DFT-PBEsol predicts that TiSb2 in I4/mcm (r2SCAN structure) has a product ρλ of resistivity and mean free path (constant mean free path, along a) of 79.3 ×10⁻¹⁶ Ω m², a product ρλ of resistivity and mean free path (constant mean free path, along c) of 58.9 ×10⁻¹⁶ Ω m² and a product ρλ of resistivity and mean free path (constant mean free path, from the conductivity's mean over directions) of 71.1 ×10⁻¹⁶ Ω m².